Simulation summary

Pr5Ge2Te2 in Cmce, #64 by a learned potential, on slabs that it relaxed and DFT didn't => mean surface energy γ of the equilibrium morphology (slabs relaxed by ML force field, not by DFT) 0.94 J/m², percentage area of the dominant form in the equilibrium habit, from slabs optimised with a machine-learned interatomic potential and not DFT 35 %, equilibrium morphology flatness from MLFF-optimised slabs without DFT re-optimisation 1.489, Wulff shape elongation (MLIP-relaxed slabs, no DFT relaxation) 1, Wulff particle sphericity Ψ (surface slabs relaxed by a machine-learning force field, not DFT) 0.92
HfPtAl in P-62c, #190 by a learned potential, on slabs that it relaxed and DFT didn't => mean surface energy γ of the equilibrium morphology (slabs relaxed by ML force field, not by DFT) 2.28 J/m², percentage area of the dominant form in the equilibrium habit, from slabs optimised with a machine-learned interatomic potential and not DFT 44 %, equilibrium morphology flatness from MLFF-optimised slabs without DFT re-optimisation 1.088, Wulff shape elongation (MLIP-relaxed slabs, no DFT relaxation) 1, Wulff particle sphericity Ψ (surface slabs relaxed by a machine-learning force field, not DFT) 0.97
C4H4N8 in P21/c, #14 by a learned potential, on slabs that it relaxed and DFT didn't => mean surface energy γ of the equilibrium morphology (slabs relaxed by ML force field, not by DFT) 0.19 J/m², percentage area of the dominant form in the equilibrium habit, from slabs optimised with a machine-learned interatomic potential and not DFT 38 %, equilibrium morphology flatness from MLFF-optimised slabs without DFT re-optimisation 4.43, Wulff shape elongation (MLIP-relaxed slabs, no DFT relaxation) 1.07, Wulff particle sphericity Ψ (surface slabs relaxed by a machine-learning force field, not DFT) 0.633
C6H8N4 in Pna21 by a learned potential, on slabs that it relaxed and DFT didn't => mean surface energy γ of the equilibrium morphology (slabs relaxed by ML force field, not by DFT) 0.20 J/m², percentage area of the dominant form in the equilibrium habit, from slabs optimised with a machine-learned interatomic potential and not DFT 27 %, equilibrium morphology flatness from MLFF-optimised slabs without DFT re-optimisation 1.23, Wulff shape elongation (MLIP-relaxed slabs, no DFT relaxation) 1.472, Wulff particle sphericity Ψ (surface slabs relaxed by a machine-learning force field, not DFT) 0.91
Hf15SiO32 in P1 by a learned potential, on slabs that it relaxed and DFT didn't => mean surface energy γ of the equilibrium morphology (slabs relaxed by ML force field, not by DFT) 1.55 J/m², percentage area of the dominant form in the equilibrium habit, from slabs optimised with a machine-learned interatomic potential and not DFT 22 %, equilibrium morphology flatness from MLFF-optimised slabs without DFT re-optimisation 1.1, Wulff shape elongation (MLIP-relaxed slabs, no DFT relaxation) 1, Wulff particle sphericity Ψ (surface slabs relaxed by a machine-learning force field, not DFT) 0.908
ScPtSn in P-62c, #190 by a learned potential, on slabs that it relaxed and DFT didn't => mean surface energy γ of the equilibrium morphology (slabs relaxed by ML force field, not by DFT) 1.57 J/m², percentage area of the dominant form in the equilibrium habit, from slabs optimised with a machine-learned interatomic potential and not DFT 59 %, equilibrium morphology flatness from MLFF-optimised slabs without DFT re-optimisation 1.18, Wulff shape elongation (MLIP-relaxed slabs, no DFT relaxation) 1, Wulff particle sphericity Ψ (surface slabs relaxed by a machine-learning force field, not DFT) 0.95
SrAu2O4 in I41/a, #88, face: (0 0 1) by a learned potential, on slabs that it relaxed and DFT didn't => mean surface energy γ of the equilibrium morphology (slabs relaxed by ML force field, not by DFT) 1.66 J/m², percentage area of the dominant form in the equilibrium habit, from slabs optimised with a machine-learned interatomic potential and not DFT 40 %, equilibrium morphology flatness from MLFF-optimised slabs without DFT re-optimisation 1, Wulff shape elongation (MLIP-relaxed slabs, no DFT relaxation) 1.26, Wulff particle sphericity Ψ (surface slabs relaxed by a machine-learning force field, not DFT) 0.94, Wulff area fraction of {001} from slabs relaxed with a machine-learned potential and not with DFT 0.00 %
SmCu2Sn2 in P4/nmm, #129 by a learned potential, on slabs that it relaxed and DFT didn't => mean surface energy γ of the equilibrium morphology (slabs relaxed by ML force field, not by DFT) 1.17 J/m², percentage area of the dominant form in the equilibrium habit, from slabs optimised with a machine-learned interatomic potential and not DFT 24 %, equilibrium morphology flatness from MLFF-optimised slabs without DFT re-optimisation 1, Wulff shape elongation (MLIP-relaxed slabs, no DFT relaxation) 1.06, Wulff particle sphericity Ψ (surface slabs relaxed by a machine-learning force field, not DFT) 0.98
fluorite-type AuGa2, face: (1 0 0) by a learned potential, on slabs that it relaxed and DFT didn't => mean surface energy γ of the equilibrium morphology (slabs relaxed by ML force field, not by DFT) 1.09 J/m², percentage area of the dominant form in the equilibrium habit, from slabs optimised with a machine-learned interatomic potential and not DFT 44 %, equilibrium morphology flatness from MLFF-optimised slabs without DFT re-optimisation 1, Wulff shape elongation (MLIP-relaxed slabs, no DFT relaxation) 1, Wulff particle sphericity Ψ (surface slabs relaxed by a machine-learning force field, not DFT) 0.95, Wulff area fraction of {100} from slabs relaxed with a machine-learned potential and not with DFT 12 %
BiCoO(AsO4) in P-1, #2 by a learned potential, on slabs that it relaxed and DFT didn't => mean surface energy γ of the equilibrium morphology (slabs relaxed by ML force field, not by DFT) 0.75 J/m², percentage area of the dominant form in the equilibrium habit, from slabs optimised with a machine-learned interatomic potential and not DFT 23 %, equilibrium morphology flatness from MLFF-optimised slabs without DFT re-optimisation 1.367, Wulff shape elongation (MLIP-relaxed slabs, no DFT relaxation) 1.02, Wulff particle sphericity Ψ (surface slabs relaxed by a machine-learning force field, not DFT) 0.91
NdCr2Ge2N in P4/mmm, #123 by a learned potential, on slabs that it relaxed and DFT didn't => mean surface energy γ of the equilibrium morphology (slabs relaxed by ML force field, not by DFT) 1.56 J/m², percentage area of the dominant form in the equilibrium habit, from slabs optimised with a machine-learned interatomic potential and not DFT 29 %, equilibrium morphology flatness from MLFF-optimised slabs without DFT re-optimisation 1.223, Wulff shape elongation (MLIP-relaxed slabs, no DFT relaxation) 1, Wulff particle sphericity Ψ (surface slabs relaxed by a machine-learning force field, not DFT) 0.96
MgZn3S4 in P-43m, #215, face: (1 1 1) by a learned potential, on slabs that it relaxed and DFT didn't => mean surface energy γ of the equilibrium morphology (slabs relaxed by ML force field, not by DFT) 0.68 J/m², percentage area of the dominant form in the equilibrium habit, from slabs optimised with a machine-learned interatomic potential and not DFT 97 %, equilibrium morphology flatness from MLFF-optimised slabs without DFT re-optimisation 1, Wulff shape elongation (MLIP-relaxed slabs, no DFT relaxation) 1, Wulff particle sphericity Ψ (surface slabs relaxed by a machine-learning force field, not DFT) 0.913, Wulff area fraction of {111} from slabs relaxed with a machine-learned potential and not with DFT 0.00 %